When Ag₃Al₂Y (P6/mmm) is calculated with the learned potential PET-MAD, at its own relaxed structure and not DFT's, the volume in a learned potential, at its own relaxed structure is 19.28 Å³ per atom, the formation energy in a learned potential, at its own relaxed structures is -0.251 eV per atom and the energy above rivals in a learned potential, at its own relaxed structures is 85 meV per atom.

When CsLaGeTe4 (P21) is calculated with the learned potential PET-MAD, at its own relaxed structure and not DFT's, the volume in a learned potential, at its own relaxed structure is 40.13 Å³ per atom.

When BiZr₃ (Pm3̄n) is calculated with the learned potential PET-MAD, at its own relaxed structure and not DFT's, the volume in a learned potential, at its own relaxed structure is 23.05 Å³ per atom, the formation energy in a learned potential, at its own relaxed structures is -0.355 eV per atom and the energy above rivals in a learned potential, at its own relaxed structures is -43 meV per atom.

When CuSi₃Th₂ (P6̄m2) is calculated with the learned potential PET-MAD, at its own relaxed structure and not DFT's, the volume in a learned potential, at its own relaxed structure is 20.17 Å³ per atom, the formation energy in a learned potential, at its own relaxed structures is -0.714 eV per atom and the energy above rivals in a learned potential, at its own relaxed structures is 38 meV per atom.

When As₂CaMgSn₂ (P4mm) is calculated with the learned potential PET-MAD, at its own relaxed structure and not DFT's, the volume in a learned potential, at its own relaxed structure is 25.68 Å³ per atom, the formation energy in a learned potential, at its own relaxed structures is -0.559 eV per atom and the energy above rivals in a learned potential, at its own relaxed structures is 163 meV per atom.

We ran the learned potential PET-MAD, at its own relaxed structure and not DFT's on KSb₂Ti (P6̄m2) and found that its volume in a learned potential, at its own relaxed structure is 27.79 Å³ per atom, its formation energy in a learned potential, at its own relaxed structures is -0.493 eV per atom and its energy above rivals in a learned potential, at its own relaxed structures is 87 meV per atom.

We ran the learned potential PET-MAD, at its own relaxed structure and not DFT's on BaLi₄Pd₂ (P4/mmm) and found that its volume in a learned potential, at its own relaxed structure is 23.03 Å³ per atom, its formation energy in a learned potential, at its own relaxed structures is -0.212 eV per atom and its energy above rivals in a learned potential, at its own relaxed structures is 131 meV per atom.

When Zr2Tc (I4/mmm) is calculated with the learned potential PET-MAD, at its own relaxed structure and not DFT's, the volume in a learned potential, at its own relaxed structure is 20.03 Å³ per atom, the formation energy in a learned potential, at its own relaxed structures is -0.388 eV per atom and the energy above rivals in a learned potential, at its own relaxed structures is -26 meV per atom.

We ran the learned potential PET-MAD, at its own relaxed structure and not DFT's on AuF₆In₂Nb (P3̄) and found that its volume in a learned potential, at its own relaxed structure is 16.72 Å³ per atom, its formation energy in a learned potential, at its own relaxed structures is -2.379 eV per atom and its energy above rivals in a learned potential, at its own relaxed structures is 94 meV per atom.

We ran the learned potential PET-MAD, at its own relaxed structure and not DFT's on GaIn₂O₆Sc (Cm) and found that its volume in a learned potential, at its own relaxed structure is 12.90 Å³ per atom, its formation energy in a learned potential, at its own relaxed structures is -2.323 eV per atom and its energy above rivals in a learned potential, at its own relaxed structures is 98 meV per atom.

We ran the learned potential PET-MAD, at its own relaxed structure and not DFT's on Au₃In₄La (P4/mmm) and found that its volume in a learned potential, at its own relaxed structure is 23.77 Å³ per atom, its formation energy in a learned potential, at its own relaxed structures is -0.526 eV per atom and its energy above rivals in a learned potential, at its own relaxed structures is 9 meV per atom.

When LiB3 (I-4m2) is calculated with the learned potential PET-MAD, at its own relaxed structure and not DFT's, the volume in a learned potential, at its own relaxed structure is 7.73 Å³ per atom, the formation energy in a learned potential, at its own relaxed structures is -0.206 eV per atom and the energy above rivals in a learned potential, at its own relaxed structures is 59 meV per atom.